First-principles data

LaCu11Ga [C2/m]
functional: r2SCAN
density: 8.53 g/cm³
energy above competing phases: 40 meV/atom
cohesive energy: 3.91 eV/atom
states at Fermi level: 0.33 per eV per atom

CaBi₄O₉ [#147]
functional: r2SCAN+rVV10
density: 7.82 g/cm³
energy above competing phases: 189 meV/atom
cohesive energy: 4.03 eV/atom